Crystal & Space group & Case & Theory & Remark & Result \\
\hline
Zr$_{6}$N$_{6}$Te$_{2}$S & P$\bar{3}$1m & - & PET-OMAD-S (machine-learned potential) & - & volume 16 Å³/atom \\
Ir2Cu3Al3 & P3m1 & (11-20) surface, 10.4 Å film & r2SCAN+SOC & - & work function 4.7 eV \\
Y$_{2}$ScGaC$_{2}$O$_{2}$ & P2/m & - & HSE12 & - & calculated band gap 1.4 eV \\
VPt$_{12}$Zn$_{3}$ & P4/mmm & Ni-on-Pt substitution (site 2 of 5), x_Ni = 4.17% & WC & - & density of states within about 0.4 eV of the Fermi level 0.823 states/eV per atom \\
(100)-oriented TaRh$_{2}$ surface & Cmmm & 3.9 Å thick & BEEF-vdW & - & work function 4.9 eV \\
Ti$_{4}$PtZn & - & (101) slab, approximately 9 Å thick, with Hf on the outermost Ti sites & r²SCAN & - & work function 3.2 eV \\
Tl$_{2}$SnF$_{2}$Cl$_{4}$ & C2/m & - & rev-vdW-DF2 & - & volume 25 Å³/atom \\
MgPb2SnSe4 & P-1 & Br substituting for Se (next to 1 Mg, 3 Pb and 2 Sn), 1 in 16 & HSE & doubtful: it includes the strain energy of another functional's geometry & substitution energy 0.5 eV \\
BaCdOSe & P63mc & Cu substituting for Cd, 1 in 8 & GGA-PBEsol & - & substitution energy 1.6 eV \\
TaCo$_{8}$ & I4/mmm & neutral missing Co atom (next to 10 Co and 2 Ta), cell size N$_{atoms}$ = 27 & r²SCAN & - & mean outward shift of the defect site's first shell of neighbours -0.011 Å; largest shift of a host atom 0.130 Å \\
(010)-oriented Y$_{2}$Cu$_{2}$O$_{5}$ surface & C2/m & 5.8 Å thick & PBEsol+DMFT & - & largest lasting moment of a d shell in the paramagnet 0.395 μB; largest instantaneous moment of a d shell 0.911 μB; mass enhancement of the quasiparticles 1.871 \\
Ga$_{5}$AlNP$_{5}$ & Pm & neutral missing P atom (site 5 of 5), cell size N$_{atoms}$ = 24 & GGA-PBEsol & doubtful & net spin moment of the cell 0.237 μB; largest spin moment on one atom 0.022 μB \\
(001)-oriented MgSn$_{2}$ surface & C2/m & 8.6 Å thick & r²SCAN & - & density of states within about 0.2 eV of the Fermi level 0.266 states/eV per atom \\
(11$\bar{2}$0)-oriented LaCo$_{2}$ surface & P6/mmm & 5.8 Å thick & HISS & doubtful & work function 2.8 eV \\
Pd$_{12}$Zn$_{3}$Bi & P4/mmm & neutral missing Pd atom (site 2 of 5), cell size N$_{atoms}$ = 32 & r²SCAN & - & mean outward shift of the defect site's first shell of neighbours -0.028 Å; largest shift of a host atom 0.052 Å \\
Mg$_{3}$Zn$_{3}$Ga$_{2}$ & Cmcm & - & WC & doubtful: it includes the strain energy of another functional's geometry & formation energy -0.1 eV/atom \\